Formula	System	Theory	Remark	Result
EtOH adsorbed on bare Si0.5Ge0.5(100), with buckled dimers (p(2×2))	coverage 0.82 per nm², intact	r2SCAN+rVV10	this method missed its lab check; one random arrangement of the alloy	E_ad (negative values indicate attraction to the surface) -1.29 eV
AlCl3 adsorbed at the fluorinated (0001) face of α-Al2O3, 15.3 bridging F per square nanometre	coverage 0.73 per nm², intact	r2SCAN+rVV10	not checked against measurements; counts from the monomer, though the vapour can be largely dimers	E_ad (negative values indicate attraction to the surface) -0.41 eV
NH3 adsorbed on the Mo(110)(2×1)-O surface with O in threefold hollows at 1/2 ML	coverage 0.89 per nm², intact	RPBE	not checked against measurements	E_ad (negative values indicate attraction to the surface) -0.57 eV
SiCl4 on β-Si3N4(10-10) with surface coverages of 4.5 NH2/nm² and 4.5 NH/nm²	coverage 0.76 per nm², intact	r2SCAN+rVV10	not checked against measurements	E_ad (negative values indicate attraction to the surface) -0.84 eV
MoOI4 adsorbed on Si-terminated Mo3Si(110)	-	rev-vdW-DF2	this method missed its lab check	adsorption energy, with more negative values meaning stronger binding -4.28 eV; E_form using solid Mo and HI, H2O and H2 gases as references -5.26 eV
O* on clean Rh(111)	coverage 1.01 per nm²	r2SCAN+rVV10	this method missed its lab check	E_ad (negative values indicate attraction to the surface) -5.07 eV; adsorption energy per half O2 molecule consumed, free O2 as reference -2.24 eV
adsorbed AlCl3 on a fluorinated wz-ZnO (10-10) surface carrying 11.9 F atoms per nm²	coverage 0.75 per nm², intact	RPA+rSE@PBEsol//r2SCAN+rVV10	not checked against measurements; counts from the monomer, though the vapour can be largely dimers; the surface is metastable, as it has a lower form; at best metastable, as a reacted form is lower in r2SCAN+rVV10; a bond of the surface opens	E_ad (negative values indicate attraction to the surface) -2.22 eV
TiBr4-adsorbed α-cristobalite SiO2 (101) surface, 4.9 single silanol groups/nm²	coverage 0.61 per nm², intact	r2SCAN+rVV10	this method missed its lab check	E_ad (negative values indicate attraction to the surface) -0.68 eV
HF on anatase TiO2(101) after fluorination to 5.2 terminal and 5.2 bridging F per nm²	coverage 0.86 per nm², intact	RPA+rSE@PBEsol//r2SCAN+rVV10	not checked against measurements	E_ad (negative values indicate attraction to the surface) -0.25 eV
Mo(NtBu)2(NMe2)2 adsorbed on Si(100)-(2×1), with one OH and one H on each dimer, and every OH on the same side of the row	coverage 0.42 per nm², intact	ωB97M-V//r2SCAN+rVV10	not checked against measurements; at best metastable, as a reacted form is lower in r2SCAN+rVV10	E_ad (negative values indicate attraction to the surface) -1.02 eV
Mo((CH3)3CN)2(N(CH3)2)2 adsorbed on Si-terminated tetragonal MoSi2(112) precovered with 15.7 Si per nm²	1.65 nm² cell	RPBE//rev-vdW-DF2	the same calculation in rev-vdW-DF2 missed its lab check on clean surfaces; the surface itself rearranges; the layer rearranges into a lower form than its reference; the search may have missed a lower arrangement of the layer; the layer is metastable	adsorption energy, with more negative values meaning stronger binding -0.37 eV
WF6 on GaN(0001), top Ga atoms three-quarters OH-terminated and one-quarter H2O-terminated	coverage 0.95 per nm², intact	r2SCAN+rVV10	not checked against measurements; the slab has an unscreened polarization field; the surface is metastable, as it has a lower form; a bond of the surface opens	E_ad (negative values indicate attraction to the surface) -1.72 eV